half-monolayer (2×1) phase of O in triply coordinated sites on Mo(110), surface Mo atom (bonded to H, O and 10 Mo, and to Br of the adsorbate; 1.1 Å below the adsorbate-free surface's top heavy atom) beside reacted HBr (split into Br (on Mo) and H (on Mo)), coverage = 0.89/nm2
functional: RPBE ΔSCF on r2SCAN+rVV10 geometries
remark: other products may be lower
Mo 3d5/2 binding energy (referenced to the Fermi level, calibrated to one measured line): 228.20 eV
ΔEB(Mo 3d5/2) relative to the substrate line: 0.31 eV